First-principles data

At the r2SCAN+rVV10 level, one Cl₂ molecule on a suspended h-BN monolayer with an H-passivated 13-atom hole (three rings sharing one B), one H on each of its 9 rim atoms (remark: r2SCAN+rVV10 missed its lab check on the few such cases measured) shows an adsorption energy (in its physisorption well, negative if bound) of -0.340 eV.